Calculated properties

According to RPBE on r2SCAN geometries, one impact of a neutral 5 eV F atom on clean Cu(111) (incidence along the surface normal, lateral distance 0.71 Å to one Cu at the top and 1.90 Å to another Cu at the top, slab temperature 0 K) (remark: not checked against measurements; a longer run might end differently; one trajectory, not a mean) has a lasting energy change of the relaxed slab holding the F and whatever left it, at rest, relative to the untouched slab and the free projectile of -3.59 eV.

According to RPBE on r2SCAN geometries, one impact of a neutral 5 eV Cl atom on bare Ru(0001) (incident along the normal, aimed at a point 0.1 Å from the highest Ru atom, on a line that passes 0.10 Å from Ru at the top and 1.48 Å from Ru 2.0 Å below the top, slab at 0 K) (remark: not checked against measurements; one trajectory, not a mean) has a lasting energy change of the relaxed slab holding the Cl and whatever left it, at rest, relative to the untouched slab and the free projectile of -3.33 eV.

According to RPBE on r2SCAN geometries, one impact of a neutral 50 eV Ar atom on α-quartz SiO2(0001) with 9.7 geminal silanol groups/nm², dosed with 2.8 HF/nm² (incident along the normal, on a line that passes 1.49 Å from H 2.4 Å above the top and 1.65 Å from O 1.6 Å above the top, slab at 0 K) (remark: not checked against measurements; a longer run might end differently; one trajectory, not a mean) has a lasting energy change of the relaxed slab holding the Ar and whatever left it, at rest, relative to the untouched slab and the free projectile of 2.31 eV.

At the r²SCAN level, one impact of a neutral 5 eV F atom on initially bare Si(100), with buckled dimers (p(2×2)), after adding 13.5 F per nm² (incident along the normal, aimed at a point 0.1 Å from the highest Si atom, on a line that passes 1.30 Å from F 0.8 Å above the top and 1.50 Å from F 0.6 Å above the top, slab at 0 K) (remark: not checked against measurements; one trajectory, not a mean) shows a lasting energy change of the relaxed slab holding the F and whatever left it, at rest, relative to the untouched slab and the free projectile of -3.61 eV.

At the PBEsol on r2SCAN geometries level, one impact of a neutral 25 eV Ar atom on bare amorphous InGaZnO4 (incident along the normal, on a line that passes 0.86 Å from O 2.0 Å below the top and 1.02 Å from Zn 2.0 Å below the top, slab at 0 K) (remark: not checked against measurements; one trajectory, not a mean; a learned potential made the glass) shows an energy of the relaxed post-impact slab and all outgoing species at rest, relative to the initial slab plus the isolated projectile of 1.39 eV.

At the r2SCAN+rVV10 on r2SCAN geometries level, one impact of a neutral 50 eV Ar atom on clean β-Si3N4 (0001) surface after reconstruction (55° off-normal incidence, trajectory 0.82 Å from N 0.5 Å beneath the top and 1.53 Å from Si 1.9 Å beneath the top, 0 K substrate) (remark: not checked against measurements; one trajectory, not a mean) shows an energy of the relaxed post-impact slab and all outgoing species at rest, relative to the initial slab plus the isolated projectile of 5.75 eV.